First-principles data

When the asymmetric 22.6° grain boundary (13 -11 3)/(7 13 -9) (Σ13) in fcc Ir is calculated with PBEsol + Landauer transport (remark: the same calculation in r2SCAN missed its lab check), the AR is 0.539 fΩ m², the mean electron reflection probability for incidence from the (13 1̄1 3) grain is 52.4 %, the mean electron reflection probability for incidence from the (7 13 9̄) grain is 51.3 % and the Landauer conductance per unit cross-sectional area is 0.9618 ×10¹⁵ S/m².
When the Σ11 (113)[1-10] symmetric tilt grain boundary in rock-salt HfN is calculated with PBEsol+SOC + Landauer transport (remark: the same calculation in r2SCAN missed its lab check on pure metals' clean boundaries), the AR is 4.52 fΩ m², the mean electron reflection probability is 83.3 % and the Landauer conductance per unit cross-sectional area is 0.1842 ×10¹⁵ S/m².
We ran r2SCAN + Landauer transport on the asymmetric 50.1° grain boundary (2 -3 0)/(-2 8 -7) (Σ39) in bcc Mo (remark: this method missed its lab check) and found that its AR is 0.970 fΩ m², its mean electron reflection probability for incidence from the (2 3̄ 0) grain is 53.8 %, its mean electron reflection probability for incidence from the (2̄ 8 7̄) grain is 53.1 % and its Landauer conductance per unit cross-sectional area is 0.5508 ×10¹⁵ S/m².
We ran PBEsol + Landauer transport on the Σ77 (8-23)[11-2] symmetric tilt grain boundary in bcc W (remark: the same calculation in r2SCAN missed its lab check) and found that its AR is 1.41 fΩ m², its mean electron reflection probability is 57.0 % and its Landauer conductance per unit cross-sectional area is 0.4052 ×10¹⁵ S/m².